Simulation summary

According to PBE, a Ga<sub>2</sub>AlAs<sub>2</sub>Sb(11-20) slab (P3m1) (d<sub>slab</sub> = 4.2 Å) has an electron affinity χ of 3.70 eV.

According to LDA, the (11-20) surface of Ga2AlN3 (P3m1) (4.7 Å film) has an electron affinity χ of 4.40 eV.

According to rev-vdW-DF2, a GaAl<sub>2</sub>PAs<sub>2</sub>(11-20) slab (P3m1) (d<sub>slab</sub> = 5.9 Å) has an electron affinity χ of 5.17 eV.

At the r²SCAN+rVV10 level, a sheet of BN (P-6m2) (4 layers) (remark: doubtful) shows an electron affinity χ of 1.22 eV. Experiment gives BN (cubic, F-43m) an electron affinity of -0.3 eV.

At the LAK level, a NaBeAs(11-20) slab (P6<sub>3</sub>/mmc) (d<sub>slab</sub> = 7.6 Å) shows an electron affinity χ of 2.63 eV.

According to PBE0@PBE, the (11-20) surface of MgZnSSe (P3m1) (12.1 Å film) has an electron affinity χ of 3.08 eV.

At the r²SCAN level, an ilmenite-type zinc metagermanate(11-20) slab (R-3) (d<sub>slab</sub> = 5.0 Å) shows an electron affinity χ of 4.66 eV.

At the PBEsol+D3(BJ) level, an Al<sub>3</sub>PAs<sub>2</sub>(100) slab (I-4m2) (d<sub>slab</sub> = 4.0 Å) shows an electron affinity χ of 3.58 eV.

At the PBE+D3(BJ) level, a two-dimensional (2D) nanosheet of ZrSnSSe<sub>3</sub> (Cm) (1L) shows an electron affinity χ of 5.19 eV.

According to HSE06@PBE, a (11-20) film of CsBiF6 (about 8 Å thick, with H for the outermost F) has an electron affinity χ of 4.07 eV.

According to PBE+rVV10L, an InAlPAs(11-20) slab (R3m) (d<sub>slab</sub> = 8.1 Å) has an electron affinity χ of 4.06 eV.

According to HSEsol, a sheet of CrBr3 (R-3) (2 layers) has an electron affinity χ of 4.61 eV.